According to r²SCAN+rVV10, GaGeTe(0001) (R-3m) on La2O3(0001) (P-3m1), lattice match 3 has an ideal work of separation of 0.298 J/m2, a minimum distance across the interface d_min of 3.33 angstrom and a dipole potential step across the interface of -0.0268 eV.
According to r²SCAN with HSE06 band edges, La3Pt on top of a-ZrO2 (remark: a learned potential made the glass; doubtful) has a hole barrier height of 4.37 eV.
At the r²SCAN+rVV10 level, MgAl2O4(110) (Fd-3m) on Bi2Al4O9(100) (Pbam) shows an ideal work of separation of 1.29 J/m2, a minimum distance across the interface d_min of 1.76 angstrom and a dipole potential step across the interface of 0.840 eV.
According to r²SCAN+rVV10, Ru(10-10) (P6_3/mmc) on PbTiO3(100) (P4mm) (remark: this method failed a lab check: work of separation) has an ideal work of separation of 2.07 J/m2.
At the r²SCAN+rVV10 level, TiN(100) (Fm-3m) on AgBr(100) (Fm-3m) (remark: this method failed a lab check: work of separation) shows an ideal work of separation of 0.903 J/m2.
At the r²SCAN+rVV10 with HSE06 band edges level, Fm-3m SrF2(111) on R-3m Sb2Te3(0001) shows a valence-band edge of SrF2 above that of Sb2Te3 of -4.35 eV and a conduction-band edge of SrF2 above that of Sb2Te3 of 4.51 eV.
According to r²SCAN+rVV10, P-6m2 WC(10-10) on Pbcn W2C(101), fit 2 has an ideal work of separation of 5.01 J/m2, a minimum distance across the interface d_min of 1.56 angstrom and a work function difference (WC minus W2C) of 0.820 eV.
At the r²SCAN with HSE06 band edges level, CaTa on top of a-ZrO2 (remark: a learned potential made the glass; doubtful) shows a hole barrier height of 4.35 eV.